Computed values

Within PBE, Li2NiF4 [I4/mmm] (compare: mixture) is found to have a PBE band gap of 1.72 eV.